Calculated properties

mBJ predicts that Ca2BiNbO6 (I4/m) has a harmonic mean of the directional hole effective masses of 0.463 m_e.
PBE predicts that Ag₂LiCl₂Br (P3m1) (-1.5% isotropic strain within the (0001) plane) has a harmonic mean of the directional hole effective masses of 0.848 m_e, an energy difference ΔE with respect to the unstrained lattice of 1.088 meV/atom and an average of the two in-plane principal stresses (tension taken as positive) of -0.546 GPa.
PBEsol gives KNaNiF₄ (I4mm) a harmonic mean of the directional hole effective masses of 1.241 m_e and a max. atomic spin moment ms of 1.706 μB.
rVV10 predicts that InScAl2N4 (P3m1) (+2% biaxial strain in the (10-10) plane, other dimensions held) has a harmonic mean of the directional hole effective masses of 0.770 m_e, an energy difference ΔE with respect to the unstrained lattice of 11.18 meV/atom and an average of the two in-plane principal stresses (tension taken as positive) of 6.592 GPa.
r2SCAN predicts that ordered Sn₀.₂₅Ge₀.₅Si₀.₂₅O₂ (C2/m) has a harmonic mean of the directional hole effective masses of 1.387 m_e.
GLLB-SC predicts that ordered Zn₀.₅Cd₀.₅Se₀.₅Te₀.₅ (Pmm2) (-2% strain applied along the [010] axis) has a harmonic mean of the directional hole effective masses of 0.230 m_e.
r2SCAN predicts that ordered Ge₀.₇₅Si₀.₂₅O₂ (Cmmm) (+0.5% isotropic strain within the (100) plane) has a harmonic mean of the directional hole effective masses of 1.297 m_e, an energy difference ΔE with respect to the unstrained lattice of 0.822 meV/atom and an average of the two in-plane principal stresses (tension taken as positive) of 3.522 GPa.
vdW-DF-cx gives HfSi₂O₆ (C222) (remark: doubtful) a harmonic mean of the directional hole effective masses of 1.918 m_e.